crystal	space group	system	method	electron work function [eV]
hexagonal V2Li3Sb4	P63/mmc	(21-30)-oriented surface	PBEsol	3.90
A15 Mo3Si	Pm-3n	(1 1 0)-oriented surface	r2SCAN	4.58
cubic ordered CoGa0.5Al0.5	Fm-3m	(1 1 0)-oriented surface	r2SCAN	4.95
orthorhombic Ni5ThP2	Immm	(1 1 0)-oriented surface, no spin	PBEsol	3.50
orthorhombic ZnHf3O	Cmcm	(1 5 0)-oriented surface	r2SCAN	3.74
Pd3Ge	I4/mcm	(211) surface	r2SCAN	4.75
monoclinic Pt5Ni4	C2/m	(1 1 -2)-oriented surface	r2SCAN	5.00
Mn6GeSi	P4/mmm	(112) surface	r2SCAN	4.48
rhombohedral Co6Fe	R-3	(0001)-oriented surface	r2SCAN	5.09
hexagonal Ti2Zr	P6/mmm	(10-12)-oriented surface	r2SCAN	3.66
Pd7Au3	C2/m	(310) surface	r2SCAN	5.15
tetragonal Mn2YGe2	I4/mmm	(1 0 3)-oriented surface	r2SCAN	3.92